DFT results

compound	symmetry	case	theory	remark	result
K₂SrTh₂Mo₆O₂₄	P1̄	Mo-site As (As_Mo)	the study of a defect (r2SCAN, against HSE06's band edges)	-	defect formation enthalpy at mid-gap EF under the growth conditions most favourable to the defect 1.67 eV
Cu₂SiTeS₂	Cmc2₁	-	r²SCAN	-	ΔEf -0.37 eV/atom
CsCu3O2	P-3m1	-	HSE	-	calculated energy gap 2.74 eV
Ba₃SrSb₂O₉(011̄) surface	P1̄	-	r²SCAN	may be polar	surface energy σ 1.07 J/m²
LuTi₁₅O₃₂	P4̄m2	-	r2SCANh	the magnetic order is undecided	maximum local magnetic moment 0.20 μB; saturation magnetization 0.02 T
Fe₉Co₇(210) surface	Pm3̄m	-	RPBE	-	surface energy σ 2.35 J/m²
Rb₂Ag₂HfSe₄	C222	-	r2SCAN+rVV10	-	volumetric mass density 5.52 g/cm³; energy relative to competing phases -3 meV per atom; atomisation energy per atom 3.94 eV/atom
Ba₃FeN₃(101̄1) surface	P6₃/m	-	r²SCAN	-	valence band maximum below the vacuum level 2.10 eV
wurtzite zinc(II) oxide(101̄0) surface	-	-	the study of adsorption in HSE06 (starting from r2SCAN's structures)	-	CO adsorption energy (HSE06) -0.32 eV
Al₂SeO₆	Pnnm	-	HSE	-	net magnetic moment μ 0.00 μB/atom
Th₂Ag	I4/mcm	-	r2SCAN+rVV10	-	modulus of elasticity in shear 28 GPa; E 75 GPa
Zr8ON2	C2/m	-	r²SCAN	-	surface energy of the most stable facet and termination 1.57 J/m²; Φ (lowest-energy face, lowest-energy termination) 3.53 eV